First-principles data

SnSi4GeC4 [Cm] by PET-MAD-S 1.6 (machine-learned potential) -> polycrystalline longitudinal sound velocity 8.505 km/s, transverse sound velocity v_t of the polycrystalline aggregate 5.182 km/s, Debye temperature (elastic) 723.9 K
Ge2MoSi2Ta [Amm2, No. 38] by PBEsol -> polycrystalline longitudinal sound velocity 6.543 km/s, transverse sound velocity v_t of the polycrystalline aggregate 4.080 km/s, Debye temperature (elastic) 547.6 K
Hf2NbCN2 [Imm2] by PBEsol -> polycrystalline longitudinal sound velocity 6.612 km/s, transverse sound velocity v_t of the polycrystalline aggregate 3.887 km/s, Debye temperature (elastic) 570.4 K
IrRuSi4Ti4 [C2/m, No. 12] by PBEsol -> polycrystalline longitudinal sound velocity 6.816 km/s, transverse sound velocity v_t of the polycrystalline aggregate 3.776 km/s, Debye temperature (elastic) 513.5 K
AsSbSiZn [I212121, No. 24] by PBEsol -> polycrystalline longitudinal sound velocity 4.754 km/s, transverse sound velocity v_t of the polycrystalline aggregate 2.708 km/s, Debye temperature (elastic) 310.3 K
Pd7Sb [Fm-3m, No. 225] by MACE-MPA-0 (machine-learned potential) -> polycrystalline longitudinal sound velocity 4.291 km/s, transverse sound velocity v_t of the polycrystalline aggregate 1.935 km/s, Debye temperature (elastic) 258.0 K
Be4InIr [F-43m, No. 216] by SevenNet-0+D3(BJ) (machine-learned potential) -> polycrystalline longitudinal sound velocity 5.929 km/s, transverse sound velocity v_t of the polycrystalline aggregate 2.799 km/s, Debye temperature (elastic) 431.5 K
FeAu7 [Fm-3m] by MACE-MPA-0 (machine-learned potential) (remark: not the ground state) -> polycrystalline longitudinal sound velocity 2.987 km/s, transverse sound velocity v_t of the polycrystalline aggregate 1.085 km/s, Debye temperature (elastic) 141.0 K
Ba2GaBiO6 [Fm-3m] by PBEsol -> polycrystalline longitudinal sound velocity 5.483 km/s, transverse sound velocity v_t of the polycrystalline aggregate 3.165 km/s, Debye temperature (elastic) 435.8 K
half-Heusler BiLaPt by r2SCAN -> polycrystalline longitudinal sound velocity 3.492 km/s, transverse sound velocity v_t of the polycrystalline aggregate 1.803 km/s, Debye temperature (elastic) 198.4 K
AlIn3Zn2Zr2 [Fmmm, No. 69] by PBEsol -> polycrystalline longitudinal sound velocity 4.972 km/s, transverse sound velocity v_t of the polycrystalline aggregate 2.921 km/s, Debye temperature (elastic) 362.8 K
AsN4O4Sb3 [P1, No. 1] by PBEsol -> polycrystalline longitudinal sound velocity 3.127 km/s, transverse sound velocity v_t of the polycrystalline aggregate 1.726 km/s, Debye temperature (elastic) 215.7 K
Cl6Cs2NaRh [Fm-3m, No. 225] by PET-OMat-S (machine-learned potential) -> polycrystalline longitudinal sound velocity 3.136 km/s, transverse sound velocity v_t of the polycrystalline aggregate 1.703 km/s, Debye temperature (elastic) 185.0 K
RhSY [F-43m, No. 216] by PBEsol -> polycrystalline longitudinal sound velocity 4.841 km/s, transverse sound velocity v_t of the polycrystalline aggregate 2.040 km/s, Debye temperature (elastic) 258.1 K
Lu2Rh2Sb [Immm] by PBEsol -> polycrystalline longitudinal sound velocity 3.991 km/s, transverse sound velocity v_t of the polycrystalline aggregate 1.864 km/s, Debye temperature (elastic) 231.3 K
Fe3O6V [R3, No. 146] by PBEsol (remark: not the ground state) -> polycrystalline longitudinal sound velocity 7.177 km/s, transverse sound velocity v_t of the polycrystalline aggregate 3.523 km/s, Debye temperature (elastic) 549.9 K